First-principles data

compound  case  theory  remark  result
interstitial H in amorphous In-Ga-Zn-O with an In:Ga:Zn atomic ratio of 2:1:3  average over samples  HSE06 (relaxed in HSE06) + transition-state theory with r²SCAN prefactors  a learned potential made the glass; the activation energy is too high, to judge by measurements  log10 D_eff [cm²/s] (T = 100 °C, EF = CBM, trapping at q = -1) -18.8; log10 D_eff [cm²/s] (T = 200 °C, EF = CBM, trapping at q = -1) -15.1; log10 D_eff [cm²/s] (T = 300 °C, EF = CBM, trapping at q = -1) -12.7; log10 D_eff [cm²/s] (T = 400 °C, EF = CBM, trapping at q = -1) -11.0
V_O in amorphous In-Ga-Zn-O (In:Ga:Zn = 1:2:1 at. ratio)  realization no. 6 of the 171-atom cell  DD-PBE0 + transition-state theory with r²SCAN prefactors  a learned potential made the glass; not checked against measurements  log10 D (cm²/s) at 100 °C, q = +2 -20.0; log10 D (cm²/s) at 200 °C, q = +2 -16.0; log10 D (cm²/s) at 300 °C, q = +2 -13.3; log10 D (cm²/s) at 400 °C, q = +2 -11.5
missing oxygen atom in amorphous In-Zn oxide with an In-to-Zn atomic ratio of 1:3  average over samples  HISS + transition-state theory with r²SCAN prefactors  a learned potential made the glass; not checked against measurements  log10 D (cm²/s) at 100 °C, q = +2 -21.3; log10 D (cm²/s) at 200 °C, q = +2 -16.9; log10 D (cm²/s) at 300 °C, q = +2 -14.1; log10 D (cm²/s) at 400 °C, q = +2 -12.1
an O vacancy in amorphous InGaZnO4 of low density (5.24 g/cm³)  168-atom sample no. 5  HSE06 (relaxed in HSE06) + transition-state theory with r²SCAN prefactors  a learned potential made the glass; not checked against measurements; the highest saddle's energy is only estimated; corrected for the glass's own relaxation  log10 D (cm²/s) at 100 °C, q = +2 -28.3; log10 D (cm²/s) at 200 °C, q = +2 -22.3; log10 D (cm²/s) at 300 °C, q = +2 -18.3; log10 D (cm²/s) at 400 °C, q = +2 -15.6
amorphous indium zinc oxide (In:Zn = 5:1 in atomic ratio) with interstitial hydrogen  realization no. 2 of the 174-atom cell  HISS + transition-state theory with r²SCAN prefactors  a learned potential made the glass; the activation energy is too high, to judge by measurements  log10 D (cm²/s) at 100 °C, q = +1 -17.0; log10 D (cm²/s) at 200 °C, q = +1 -13.7; log10 D (cm²/s) at 300 °C, q = +1 -11.5; log10 D (cm²/s) at 400 °C, q = +1 -10.0
missing oxygen atom in amorphous In-Ga oxide with an In-to-Ga atomic ratio of 1:5  realization no. 5 of the 180-atom cell  HSE06 (relaxed in HSE06) + transition-state theory with r²SCAN prefactors  a learned potential made the glass; not checked against measurements  log10 D (cm²/s) at 100 °C, q = +2 -21.3; log10 D (cm²/s) at 200 °C, q = +2 -17.0; log10 D (cm²/s) at 300 °C, q = +2 -14.3; log10 D (cm²/s) at 400 °C, q = +2 -12.4
V_O in amorphous In-Ga-Zn-O (In:Ga:Zn = 1:4:1 at. ratio)  realization no. 3 of the 174-atom cell  HSE06 (relaxed in HSE06) + transition-state theory with r²SCAN prefactors  a learned potential made the glass; not checked against measurements  log10 D_eff [cm²/s] (T = 100 °C, EF = CBM, trapping at q = 0) -25.8; log10 D_eff [cm²/s] (T = 200 °C, EF = CBM, trapping at q = 0) -20.4; log10 D_eff [cm²/s] (T = 300 °C, EF = CBM, trapping at q = 0) -16.8; log10 D_eff [cm²/s] (T = 400 °C, EF = CBM, trapping at q = 0) -14.3
missing oxygen atom in amorphous Ga-Zn oxide with an Ga-to-Zn atomic ratio of 1:5  realization no. 6 of the 150-atom cell  HSE06 (relaxed in HSE06) + transition-state theory with r²SCAN prefactors  a learned potential made the glass; not checked against measurements; corrected for the glass's own relaxation  log10 D (cm²/s) at 100 °C, q = +2 -18.6; log10 D (cm²/s) at 200 °C, q = +2 -15.0; log10 D (cm²/s) at 300 °C, q = +2 -12.6; log10 D (cm²/s) at 400 °C, q = +2 -11.0
interstitial H in amorphous In-Ga-Zn-O with an In:Ga:Zn atomic ratio of 1:3:6  realization no. 3 of the 154-atom cell  r²SCAN + transition-state theory  a learned potential made the glass; the activation energy is too high, to judge by measurements  log10 D (cm²/s) at 100 °C, q = +1 -16.8; log10 D (cm²/s) at 200 °C, q = +1 -13.7; log10 D (cm²/s) at 300 °C, q = +1 -11.7; log10 D (cm²/s) at 400 °C, q = +1 -10.3
interstitial H in amorphous In-Ga-Zn-O with an In:Ga:Zn atomic ratio of 2:3:1  realization no. 3 of the 174-atom cell  HSE06 + transition-state theory with r²SCAN prefactors  a learned potential made the glass; the activation energy is too high, to judge by measurements  log10 D_eff [cm²/s] (T = 100 °C, EF = CBM, trapping at q = -1) -16.9; log10 D_eff [cm²/s] (T = 200 °C, EF = CBM, trapping at q = -1) -13.7; log10 D_eff [cm²/s] (T = 300 °C, EF = CBM, trapping at q = -1) -11.6; log10 D_eff [cm²/s] (T = 400 °C, EF = CBM, trapping at q = -1) -10.1
interstitial H in amorphous In-Zn oxide (In:Zn = 2:1)  168-atom sample no. 6  HSE06 + transition-state theory with r²SCAN prefactors  a learned potential made the glass; the activation energy is too high, to judge by measurements  log10 D (cm²/s) at 100 °C, q = +1 -15.2; log10 D (cm²/s) at 200 °C, q = +1 -12.4; log10 D (cm²/s) at 300 °C, q = +1 -10.6; log10 D (cm²/s) at 400 °C, q = +1 -9.3
missing oxygen atom in amorphous In-Ga oxide with an In-to-Ga atomic ratio of 3:1  realization no. 6 of the 180-atom cell  HSE06 + transition-state theory with r²SCAN prefactors  a learned potential made the glass; not checked against measurements; corrected for the glass's own relaxation  log10 D (cm²/s) at 100 °C, q = +2 -18.1; log10 D (cm²/s) at 200 °C, q = +2 -14.4; log10 D (cm²/s) at 300 °C, q = +2 -12.0; log10 D (cm²/s) at 400 °C, q = +2 -10.4